First-principles data

Compound & Symmetry & Functional & Shortest Tl–Se bond length [Å] & Shortest Tl–Te bond length [Å] & Shortest Cs–Se bond length [Å] \\
\hline
monoclinic Cs2 Se2 Te1 Tl2 & C2/m, monoclinic & r²SCAN+rVV10 & 2.90 & 2.94 & 3.72 \\